Computed values

Al2O3, recoiling Al atom, corundum structure, bonded to 6 O, 190-atom cell at 0 K, kicked along [1 -0.12 -0.88 -0.05], 38° from pointing at a bonded neighbour, on a line that passes 0.8 Å from the Al atom 2.7 Å ahead / r2SCAN molecular dynamics / maximum displacement of the primary knock-on atom after a recoil of 88.7 eV 3.21 angstrom